TlSm3C [No. 221], valence-band holes | HSE06 | thermopower at 600 K for a doping level of 1e+18 cm⁻³ 17 uV/K | thermopower at 600 K for a doping level of 1e+19 cm⁻³ 21 uV/K | thermopower at 600 K for a doping level of 1e+20 cm⁻³ 63 uV/K | thermopower at 600 K for a doping level of 1e+21 cm⁻³ 113 uV/K